Computed values

Q: What does DFT-r2SCAN give for Y5Mg4Zn (space group #123)?
A: The J_s is 0.022 T and the spin polarization P at the Fermi energy is 2 %.

Q: What does r2SCAN+rVV10 give for Sr2Eu2P2O (space group #139)?
A: The J_s is 0.93 T and the spin polarization P at the Fermi energy is 80 %.

Task: estimate the DFT-r2SCAN result for Sc6RhSe2 (space group #189).
Answer: J_s 0.053 T and spin polarization P at the Fermi energy -7 %

Q: What does DFT-r2SCAN give for Y3InO (space group I4/mmm)?
A: The J_s is 0.070 T and the spin polarization P at the Fermi energy is 42 %.

Q: What does DFT-r2SCAN give for Ni7Au (space group #225)?
A: The J_s is 0.64 T and the spin polarization P at the Fermi energy is -75 %.

Task: estimate the DFT-r2SCAN result for Sc2NiSi2 (space group #12).
Answer: J_s 0.093 T and spin polarization P at the Fermi energy 28 %

Q: What does r2SCAN+rVV10 give for BaGd2Cl8 (space group #12)?
A: The J_s is 0.60 T.

Q: What does r2SCAN+U+rVV10 give for PbVI4 (space group C2/m)?
A: The J_s is 0.15 T.